Calculated properties

PBE0-D3(BJ) run on gaseous SeH(NHtBu) finished: molecular dipole moment = 1.73 D, ε_HOMO = -6.64 eV, theoretical HOMO/LUMO gap, ΔEH-L = 6.23 eV, zero-point energy (ZPE) = 384.1 kJ/mol, S°(298 K) = 376 J/(mol K), harmonic vibrational frequency of the most intense IR band = 3137 1/cm
PBE0-D3(BJ) run on gaseous SbH2(iPr) finished: molecular dipole moment = 1.03 D, ε_HOMO = -6.79 eV, theoretical HOMO/LUMO gap, ΔEH-L = 6.31 eV, zero-point energy (ZPE) = 280.3 kJ/mol, S°(298 K) = 349 J/(mol K), harmonic vibrational frequency of the most intense IR band = 1945 1/cm
ωB97M-V without VV10//ωB97X-D3(BJ) run on gaseous Si(iBu)Cl2, name: dichloro(isobutyl)silicon finished: electric dipole moment = 2.38 D
scalar-relativistic r²SCAN run on an isolated pair of neutral I and Os atoms, lowest electronic state found, positive if the Os end is positive finished: electric dipole moment μ(r = 1.5 Å) = -0.44 D, electric dipole moment μ(r = 1.6 Å) = 0.37 D, electric dipole moment μ(r = 1.8 Å) = 0.50 D, electric dipole moment μ(r = 2 Å) = 0.63 D, electric dipole moment μ(r = 2.2 Å) = 0.92 D, electric dipole moment μ(r = 2.4 Å) = 1.41 D